{"formula": "AgNOSn", "sg": "Pmc21", "case": "(011) face", "xc": "DFT (r2SCAN)", "remark": "may be polar", "surface energy γ [J/m2]": 0.72}
{"formula": "AlGa2Mn3", "sg": "Cmmm", "case": "(100) face", "xc": "DFT (r2SCAN)", "surface energy γ [J/m2]": 1.48}
{"formula": "Fe13Tc3", "sg": "Amm2", "case": "(100) face", "xc": "DFT (r2SCAN)", "surface energy γ [J/m2]": 2.60}
{"formula": "olivine GeMg2O4", "case": "(121) face", "xc": "r²SCAN+rVV10", "remark": "perhaps lowered by a distortion", "surface energy γ [J/m2]": 1.54}
{"formula": "Er3Pd8Sb4", "sg": "Fm-3m", "case": "(210) face", "xc": "DFT (r2SCAN)", "surface energy γ [J/m2]": 1.19}
{"formula": "Cu2SSiTe3Zn", "sg": "Cm", "case": "(001) face", "xc": "r²SCAN+rVV10", "remark": "may be polar", "surface energy γ [J/m2]": 0.75}
{"formula": "Be3N2", "sg": "Ia-3", "case": "(111) surface", "xc": "r²SCAN+rVV10", "surface energy γ [J/m2]": 1.59}
{"formula": "B2O6ScY", "sg": "R-3", "case": "(10-17) face", "xc": "DFT (r2SCAN)", "remark": "perhaps lowered by a distortion", "surface energy γ [J/m2]": 1.11}